Simulation summary

[PBEsol ΔSCF on r2SCAN geometries] monoclinic HfO2 (P21/c), Cd on Hf's site, charge 0, atom: Cd with 6 O at 2.14 to 2.42 Å, part of the defect (remark: such values missed their lab check, which had only other elements): core-level Cd 3d binding-energy shift (relative to Cd on Hf's site at charge -2) = 0.67 eV